First-principles data

- Ba₃CaTi₄O₁₂ (Im-3m, no. 229): SevenNet-0 (machine-learned potential) G_Hill 92.64 GPa, polycrystalline Young's modulus (Hill) 233.7 GPa, frequency of the highest optical mode at Γ in the computed cell 709.2 cm-1
- Ag₂CdSn (P2₁/m, no. 11): PET-MAD-S 1.6 (machine-learned potential) G_Hill 15.97 GPa, polycrystalline Young's modulus (Hill) 44.54 GPa
- HfZr4 (P-6m2): PET-OMat-S (machine-learned potential) G_Hill 35.45 GPa, polycrystalline Young's modulus (Hill) 94.26 GPa, elastic stiffness c11 137.9 GPa, elastic stiffness c12 69.86 GPa, elastic stiffness c13 62.02 GPa, elastic stiffness c33 167.0 GPa
- zincblende gallium monophosphide (F-43m, no. 216): GFN1-xTB (tight binding) G_Hill 37.02 GPa, polycrystalline Young's modulus (Hill) 94.26 GPa, elastic stiffness c11 104.3 GPa, elastic stiffness c12 51.71 GPa, elastic stiffness c44 46.52 GPa, Poisson's ratio (Voigt–Reuss–Hill average) 0.273; vs experiment: shear modulus 56.5 GPa, Young's modulus 142.9 GPa (zincblende, isotropic polycrystal average), C11 142 GPa (cubic, single crystal, 298 K), C12 62.53 GPa (zincblende, single crystal, 300 K, n-type, 1-8e16 cm-3), C44 70.33 GPa (single crystal, 300 K), Poisson's ratio 0.305 (298 K)
- Co5Cu (Cm): MACE-MPA-0 (machine-learned potential) G_Hill 81.66 GPa, polycrystalline Young's modulus (Hill) 212.7 GPa, Poisson's ratio (Voigt–Reuss–Hill average) 0.302, polycrystalline longitudinal sound velocity 5.675 km s⁻¹, polycrystalline shear wave velocity 3.020 km s⁻¹, θD^el 450.8 K
- LaRu₃SiGe (P6₃/mmc, no. 194): PET-OMAD-S (machine-learned potential) G_Hill 74.65 GPa, polycrystalline Young's modulus (Hill) 195.4 GPa, frequency of the highest optical mode at Γ in the computed cell 395.5 cm-1, Poisson's ratio (Voigt–Reuss–Hill average) 0.309, polycrystalline longitudinal sound velocity 5.488 km s⁻¹, polycrystalline shear wave velocity 2.886 km s⁻¹
- ZnCd₅S₂Se₄ (R3, no. 146): MACE-MPA-0 (machine-learned potential) G_Hill 15.60 GPa, polycrystalline Young's modulus (Hill) 41.94 GPa, elastic stiffness c11 66.23 GPa, elastic stiffness c12 37.85 GPa, elastic stiffness c13 28.64 GPa, elastic stiffness c33 80.64 GPa
- Cd₄ZnSeS₄ (Cm, no. 8): PET-OMAD-S (machine-learned potential) G_Hill 18.96 GPa, polycrystalline Young's modulus (Hill) 51.50 GPa, frequency of the highest optical mode at Γ in the computed cell 305.5 cm-1, formation energy referenced to the Cm phases of Cd₄ZnS₅ and Cd₄ZnSe₅ 2.450 meV atom⁻¹, Poisson's ratio (Voigt–Reuss–Hill average) 0.358, polycrystalline longitudinal sound velocity 4.151 km s⁻¹
- Mn₂ZnAl (P4/mmm, no. 123): PET-OMat-S (machine-learned potential) G_Hill 82.23 GPa, polycrystalline Young's modulus (Hill) 194.8 GPa, elastic stiffness c11 218.3 GPa, elastic stiffness c12 39.87 GPa, elastic stiffness c13 65.14 GPa, elastic stiffness c33 155.0 GPa
- InGaSeTe (R3m, no. 160): PBE+D3 (remark: doubtful) G_Hill 14.82 GPa, polycrystalline Young's modulus (Hill) 37.10 GPa, elastic stiffness c11 61.16 GPa, elastic stiffness c12 17.87 GPa, elastic stiffness c13 10.79 GPa, elastic stiffness c33 33.97 GPa
- Al₂AsSb (R3m, no. 160): PET-OMAD-S (machine-learned potential) G_Hill 31.26 GPa, polycrystalline Young's modulus (Hill) 79.21 GPa, elastic stiffness c11 102.3 GPa, elastic stiffness c12 33.62 GPa, elastic stiffness c13 31.58 GPa, elastic stiffness c33 112.2 GPa
- GeCSi₁₄ (Pm, no. 6): MACE-MPA-0 (machine-learned potential) G_Hill 45.04 GPa, polycrystalline Young's modulus (Hill) 113.3 GPa, frequency of the highest optical mode at Γ in the computed cell 495.6 cm-1, formation energy referenced to the Pm phases of CSi₇ and GeSi₇ 25.17 meV atom⁻¹, Poisson's ratio (Voigt–Reuss–Hill average) 0.258, empirically estimated Vickers hardness 6.802 GPa